Simulation summary

When LiGe2N3 in Cmc21 is calculated with a fit to the RPA's screening (on r2SCAN's bands), the inverse screening length μ is 1.39 Å⁻¹.

We ran a fit to the RPA's screening (on r2SCAN's bands) on tetragonal RbSrBi in #129 and found that its inverse screening length μ is 1.01 Å⁻¹.

We ran a fit to the RPA's screening (on r2SCAN's bands) on tetragonal LiCuAl2Se4 in #82 and found that its inverse screening length μ is 1.19 Å⁻¹.

We ran a fit to the RPA's screening (on r2SCAN's bands) on tetragonal Zn2TeS in #115 and found that its inverse screening length μ is 1.23 Å⁻¹.